Simulation summary

compound	symmetry	functional	result	observed
Tl₃TbY₂Te₆	C2/m, monoclinic	r2SCAN+rVV10 shifted to the HSE06 gap	nb(589 nm) 3.45; refractive index at 589 nm for light polarized along a 3.45; n(589 nm, E ⊥ ab) 3.54	-
PbZrO₃	Cm, monoclinic	r2SCAN shifted to the HSE06 gap	refractive index at 589 nm in a direction 42° from the a axis 2.36; RI at 589 nm (42° from the c axis) 2.39; nb(589 nm) 2.40	PbZrO3 (Pbam): refractive index = 2.2 (at 589 nm, greatest principal value)
Fr₅NpO₆	C2/m, monoclinic	r2SCAN shifted to the HSE06 gap+SOC	refractive index at 589 nm for light polarized along a 1.95; nb(589 nm) 1.96; n(589 nm, E ⊥ ab) 1.98	-
C₁₂H₁₀Eu₂O₁₆	P1̄, triclinic	r2SCAN+rVV10 shifted to the HSE06 gap	refractive index at 589 nm in a direction 40° from the a axis 1.63; RI at 589 nm (13° from the c axis) 1.78; principal refractive index at 589 nm (34° from b) 1.91	-
SiP	P3̄m1, trigonal	r2SCAN+rVV10 shifted to the HSE06 gap	ordinary-ray index of refraction at a wavelength of 589 nm 3.35; refractive index n in the crystallographic c direction at λ = 589 nm 3.07	-
K₄Br₂ClF	Imma, orthorhombic	r2SCAN+rVV10 shifted to the HSE06 gap	refractive index at 589 nm for light polarized along a 1.58; nb(589 nm) 1.59; refractive index n in the crystallographic c direction at λ = 589 nm 1.59	-
Ca₂FeWO₆	P1̄, triclinic	r2SCAN+U shifted to the HSE06 gap	RI at 589 nm (41° from the c axis) 2.28; principal refractive index at 589 nm (51° from b) 2.43; refractive index at 589 nm in a direction 43° from the a axis 2.56	-
PbTcCl₆	C2/m, monoclinic	r2SCAN+rVV10 shifted to the HSE06 gap	refractive index nearly perpendicular to (100) at a wavelength of 589 nm 2.09; nb(589 nm) 2.10; RI at 589 nm (3° from the c axis) 2.40	-
K3NbO(HF2)F5	C2/c	r2SCAN shifted to the HSE06 gap	RI at 589 nm (4° from the c axis) 1.44; refractive index nearly perpendicular to (100) at a wavelength of 589 nm 1.46; nb(589 nm) 1.55	-
Fe3V(PO4)4	Pm	r2SCAN+U shifted to the HSE06 gap	nb(589 nm) 1.91; refractive index at 589 nm in a direction 14° from the a axis 1.94; RI at 589 nm (14° from the c axis) 1.95	-
YBi₁₅Ti₁₂O₄₈	P1, triclinic	r2SCAN shifted to the HSE06 gap	refractive index at 589 nm in a direction 5° from the a axis 2.42; refractive index at 589 nm approximately along c* 2.43; nb(589 nm) 2.48	-
MgCdS₂	C2/m, monoclinic	r2SCAN shifted to the HSE06 gap	refractive index nearly perpendicular to (100) at a wavelength of 589 nm 2.57; nb(589 nm) 2.59; RI at 589 nm (7° from the c axis) 2.61	-
KNa(SH)₂	C2/m, monoclinic	r2SCAN+rVV10 shifted to the HSE06 gap	refractive index n in the crystallographic c direction at λ = 589 nm 1.79; nb(589 nm) 1.81; refractive index at 589 nm for light polarized along a 1.84	-
LaSbTe	Pnma, orthorhombic	r2SCAN+rVV10 shifted to the HSE06 gap	refractive index at 589 nm for light polarized along a 5.01; nb(589 nm) 4.37; refractive index n in the crystallographic c direction at λ = 589 nm 3.88	-
SrSmCuSe₃	Cmcm, orthorhombic	r2SCAN+rVV10 shifted to the HSE06 gap	refractive index at 589 nm for light polarized along a 2.88; nb(589 nm) 2.78; refractive index n in the crystallographic c direction at λ = 589 nm 2.85	-
Na2CaV4O12	P4/nbm	r2SCAN shifted to the HSE06 gap	ordinary-ray index of refraction at a wavelength of 589 nm 2.00; refractive index n in the crystallographic c direction at λ = 589 nm 2.02	-
Y₂NiF₈	C2/m, monoclinic	r2SCAN+U shifted to the HSE06 gap	n(589 nm, E ⊥ ab) 1.51; nb(589 nm) 1.53; refractive index at 589 nm for light polarized along a 1.56	-
CaAg₂SnF₈	P2/m, monoclinic	r2SCAN shifted to the HSE06 gap	refractive index at 589 nm in a direction 33° from the a axis 1.57; nb(589 nm) 1.58; RI at 589 nm (39° from the c axis) 1.59	-
Ba2Ag2ZnO2Se2	I4/mmm	r2SCAN shifted to the HSE06 gap	ordinary-ray index of refraction at a wavelength of 589 nm 2.56; refractive index n in the crystallographic c direction at λ = 589 nm 2.86	-
NbMo₂O₆	P4₂nm, tetragonal	r2SCAN+U shifted to the HSE06 gap	ordinary-ray index of refraction at a wavelength of 589 nm 1.46; refractive index n in the crystallographic c direction at λ = 589 nm 2.49	-
Rb₂ZnCo₃F₁₂	P1̄, triclinic	r2SCAN+U shifted to the HSE06 gap	principal refractive index at 589 nm (56° from b) 1.50; refractive index at 589 nm in a direction 33° from the a axis 1.59; RI at 589 nm (7° from the c axis) 1.72	-
NaAsF₄	P2₁/c, monoclinic	r2SCAN+rVV10 shifted to the HSE06 gap	RI at 589 nm (43° from the c axis) 1.47; refractive index at 589 nm in a direction 39° from the a axis 1.55; nb(589 nm) 1.55	-
K2Sc2TiS6	C2/m	r2SCAN shifted to the HSE06 gap	n(589 nm, E ⊥ ab) 2.40; refractive index at 589 nm for light polarized along a 2.97; nb(589 nm) 3.00	-
Ag3(AsF6)F6	P-1	r2SCAN shifted to the HSE06 gap	RI at 589 nm (3° from the c axis) 1.30; refractive index at 589 nm in a direction 25° from the a axis 2.13; principal refractive index at 589 nm (28° from b) 2.21	-